DFT results

tetragonal CePd2Si2 (I4/mmm, no. 139), Al substitutional on Si (Al_Si), under -1.6% of biaxial strain in the (001) plane, 1 in 10
functional: DFT (PBEsol)
substitution energy: 0.67 eV

orthorhombic zinc germanium nitride, (100) surface, 8.2 Å film
functional: DFT (PBE)
calculated band gap: 1.20 eV
measured: bulk ZnGeN2 (Pna21): band gap = 3.4 eV (direct)

orthorhombic CoO4Sb (Imma, no. 74)
functional: HSE03
calculated band gap: 3.35 eV

orthorhombic Ge2NbTi (Cmmm, no. 65)
functional: DFT (PBE)
energy of formation: -0.35 eV/atom